Computed values

1. AlSnTe (R$\bar{3}$m, No. 166): HSE06 calculated E$_g$^dir 0.39 eV
2. NaNbS$_6$ (Cc, No. 9): HSE06 calculated E$_g$^dir 2.58 eV
3. Th$_2$N$_2$Se (P$\bar{3}$m1, No. 164): r2SCAN mass per unit volume 9.32 g cm⁻³, E$_{hull}$ (compound itself excluded from the hull) -305 meV atom⁻¹, cohesive energy (E$_{coh}$) 7.00 eV atom⁻¹; vs experiment: density = 9.43 g/cm³ (Ce2O2S type, X-ray density, X-ray diffraction)
4. W$_2$AlB$_4$ (Immm, No. 71): PBE ΔE$_f$ -0.17 eV atom⁻¹
5. ScCu2Si2 (I4/mmm), pair: Cu Si: PET-MAD, in a cluster expansion on structures that the potential relaxed and DFT didn't order–disorder transition temperature from an MLIP-based cluster expansion 3452 K, antisite concentration at 1000 K from a cluster expansion fitted to a machine-learned potential 0.0 %, chemical ordering energy from a cluster expansion fitted to a machine-learning potential 226 meV atom⁻¹
6. CoAsS (Pca21), temperature: 300: Boltzmann equation in r2SCAN orientationally averaged κ$_{lat}$ at 300 K from r2SCAN 29.5 W/m·K
7. Zr$_2$N (P4$_2$/mnm, No. 136): r2SCAN spin polarization of the current (negative for minority spin) 0.0 %
8. Si2O(PO4)2 (C2/m): r2SCAN, of the electrons alone, at long wavelengths refractive index 1.489, birefringence 0.064
9. Li3FeO4 (Cmmm): r2SCAN+U mass per unit volume 3.61 g cm⁻³, E$_{hull}$ (compound itself excluded from the hull) 79 meV atom⁻¹, DOS at the Fermi level 0.14 per eV per atom
10. ScCoB$_2$ (Pnma, No. 62): r2SCAN shear modulus μ 137.6 GPa, Young's modulus 336 GPa
11. CaAgP (P$\bar{6}$2m, No. 189): PBEsol isochoric thermal pressure coefficient γ$_V$ at 300 K calculated with PBEsol 3.89 MPa/K
12. Li$_2$CuSb (F$\bar{4}$3m, No. 216), temperature: 300: Boltzmann equation in PET-OMAD (on a structure that the potential relaxed and DFT didn't) orientationally averaged κ$_{ph}$ at T = 300 K from the BTE with MLIP force constants 3.10 W/m·K, highest principal lattice thermal conductivity at 300 K from the Peierls–Boltzmann equation with a machine-learned force field 3.10 W/m·K, lattice thermal conductivity along the least conductive direction at 300 K (BTE, machine-learned potential) 3.10 W/m·K, MLIP-based Boltzmann-transport lattice thermal conductivity anisotropy (highest/lowest direction) at 300 K 1.00, mean lattice contribution to the thermal conductivity at 300 K with all elements monoisotopic (Boltzmann equation, machine-learnt potential) 3.10 W/m·K, MLIP-BTE average phonon linewidth normalized by frequency at 300 K 3.9 %
13. CuInSi$_4$As$_4$ (P1, No. 1): HSE06 calculated E$_g$^dir 1.66 eV, mass per unit volume 4.49 g cm⁻³, E$_{hull}$ (compound itself excluded from the hull) 43 meV atom⁻¹
14. LiRuGa$_2$ (P4/mmm, No. 123): linear response in PBEsol electron-phonon coupling constant λ 0.26
15. CsCuThSe$_3$ (Cmcm, No. 63): r2SCAN+rVV10 magnetic moment 0.00 μB/atom
16. LiWN2 (P63/mmc): r2SCAN calculated band-gap energy 0.00 eV
17. Cd$_3$W$_4$Se$_8$Br$_6$ (P312, No. 149): HSE06 calculated E$_g$^dir 1.91 eV
18. LiRh$_2$AgBi$_2$ (P$\bar{3}$m1, No. 164): PBE calculated band-gap energy 0.00 eV
19. Cs$_2$Nb$_3$ReO$_{12}$ (R3, No. 146): r2SCAN r2SCAN-calculated ε$_{inf}$ 4.81
20. LaNb$_4$O$_6$ (P4/mmm, No. 123): r2SCAN ΔE$_f$ -2.64 eV atom⁻¹
21. Li2CaIn (Fm-3m): r2SCAN+rVV10 magnetic moment 0.00 μB/atom
22. Ca2IrH5 (I4mm): G0W0@r2SCAN (with r2SCAN's spin-orbit coupling added) calculated spin-orbit-corrected G0W0 minimum direct gap 2.03 eV, calculated energy of the minimum direct gap above E$_g$ in G₀W₀ with SO coupling 0.00 eV
23. Th3Ru2Al4 (P-6): r2SCAN, from the optical spectrum plasma frequency of the conduction electrons 2.58 eV
24. Pd$_3$CdTlPb (P$\bar{6}$m2, No. 187): r2SCAN mass per unit volume 10.95 g cm⁻³, E$_{hull}$ (compound itself excluded from the hull) 53 meV atom⁻¹, cohesive energy (E$_{coh}$) 3.32 eV atom⁻¹, DOS at the Fermi level 0.54 per eV per atom